At the r2SCAN level, Sr2Rh5Cu5 in Pmmm shows a shortest Cu–Cu distance of 2.54 angstrom, a shortest Rh–Cu distance of 2.54 angstrom and a shortest Sr–Cu distance of 3.03 angstrom.
According to r2SCAN+rVV10, Rb2PuSbTe4 in No. 10 has a shortest Sb–Te distance of 3.11 angstrom, a shortest Pu–Te distance of 3.15 angstrom and a shortest Rb–Te distance of 3.62 angstrom.